Calculated properties

r²SCAN+U gives rhombohedral AgMn3(BO3)4 (R32, #155) a ρλ along the worst axis of 143 ×10⁻¹⁶ Ω m² and a spin polarisation of the current of 100 %. r²SCAN+rVV10 gives rhombohedral Y2InS (R3m, #160) a distance between the nearest yttrium and sulfur atoms of 2.70 Å and a distance between the nearest yttrium and indium atoms of 3.25 Å. r²SCAN+rVV10 predicts that vacancy-ordered double perovskite cesium tellurium iodide has an electron effective mass m* of 0.29 m0. DFT (r2SCAN) gives hexagonal La2Zn6Ge3 (P-62m, #189) (remark: metallic, and in good metals electrons carry most of the heat) a K/μ of 1.43, a longitudinal speed of sound of 4.76 km s⁻¹, a transverse sound velocity of 2.86 km s⁻¹, an average acoustic velocity of 3.17 km s⁻¹, a θ_Debye of 352 K and an amorphous limit of the lattice thermal conductivity of 0.81 W/m-K. hybrid DFT (HSE06) predicts that monoclinic RbNaScF5 (C2/c, #15) has a computed E_gap of 8.75 eV. r²SCAN+rVV10 gives tetragonal AgGaSnSe4 (I-4, #82) a formation energy from the elements of -0.47 eV atom⁻¹. DFT (r2SCAN) gives monoclinic YRuO4 (P2_1/c, #14) an Y 4d orbital occupancy per atom of 1.1, an occupied Y 4d band center relative to the valence band maximum of -3.37 eV, a Ru 4d orbital occupancy per atom of 5.5, an occupied Ru 4d band center relative to the valence band maximum of -4.18 eV, an O 2p orbital occupancy per atom of 4.8 and an occupied O 2p band center relative to the valence band maximum of -3.04 eV. DFT (r2SCAN) predicts that Cs2Ca3(SO4)4 (P21/c) has a Cs 5p orbital occupancy per atom of 6.0, an occupied Cs 5p band center relative to the valence band maximum of -5.86 eV, a S 3p orbital occupancy per atom of 1.2, an occupied S 3p band center relative to the valence band maximum of -5.98 eV, an O 2p orbital occupancy per atom of 5.0 and an occupied O 2p band center relative to the valence band maximum of -2.66 eV.